DFT results

CuPt-type GaAs0.5Sb0.5, Si substituting for As (Si_As), 1/7 substitution by r²SCAN → substitution energy 1.17 eV
Al2SiO5 [Cmcm] by SevenNet-0 (machine-learned potential) → formation energy -2.87 eV/atom; vs experiment: Al2SiO5 (sillimanite, Pnma): formation enthalpy = -2586.4 kJ/mol, or -3.3507 eV/atom (298 K)